| compound | symmetry | theory | hole mass along the b-axis [m_0] | hole eff. mass (3° from a) [m_0] |
|---|---|---|---|---|
| CsCeS₃ | C2/m, monoclinic | r²SCAN+rVV10 | 1.9 | 13 |